Calculated properties

Q: What does TASK give for a •N≡Ga3 dangling bond with an added Cl, near the interface of Si3N4 on polar-face Al0.25Ga0.75N (1.0 Å deep in Al0.25Ga0.75N, interface 2, N-face (000-1) Al0.25Ga0.75N/Si3N4) (remark: one site in one model; a metastable level in HSE06; a lower structure may be missing; the passivant also bonds to other atoms; the passivant doesn't stay bonded at the defect; the defect moves or rebonds away from this site; the same calculation in HSE06 missed its lab check)?
A: The ε(0/-1) − E_VBM, Al0.25Ga0.75N is 1.66 eV.

Task: estimate the HSE06 result for V_N near the Al2O3/Al0.25Ga0.75N(0001) interface (1.5 Å deep in Al0.25Ga0.75N, interface 1, Ga-face (0001) Al0.25Ga0.75N/Al2O3) (remark: one site in one model; a metastable level; the defect moves or rebonds away from this site; includes a wider rearrangement of the stack; an unsure charge correction; this method missed its lab check).
Answer: ε(+2/+1) − E_VBM, Al0.25Ga0.75N 1.66 eV